1. LaPtCu [P6<sub>3</sub>/mmc]: r2SCAN meta-GGA bulk modulus 96 GPa
2. UPdIn [P-62m]: r2SCAN meta-GGA bulk modulus 92 GPa
3. Cu5InSi [P4/mmm]: r2SCAN meta-GGA bulk modulus 128 GPa
4. VAl [Cmmm]: r2SCAN meta-GGA bulk modulus 113 GPa
5. LaAg<sub>2</sub>GaSn [P4/nmm]: r2SCAN meta-GGA bulk modulus 78 GPa
6. Ca<sub>3</sub>GaO [Pm-3m]: r2SCAN meta-GGA bulk modulus 56 GPa
7. Nb<sub>2</sub>Mn<sub>3</sub>Fe [P6<sub>3</sub>/mmc]: r2SCAN meta-GGA bulk modulus 140 GPa
8. Zr2Ni3Al5 [Cmc21]: r2SCAN meta-GGA bulk modulus 137 GPa
9. NbO-type molybdenum mononitride: r2SCAN meta-GGA bulk modulus 333 GPa [experiment: MoN (δ, hexagonal): bulk modulus = 345 GPa]
10. orthorhombic perovskite CaVO<sub>3</sub>: r2SCAN+U bulk modulus 186 GPa
11. Na3MnAs2 [Ibam]: r2SCAN meta-GGA bulk modulus 22 GPa
12. SrCaMgAl [F-43m]: r2SCAN meta-GGA bulk modulus 30 GPa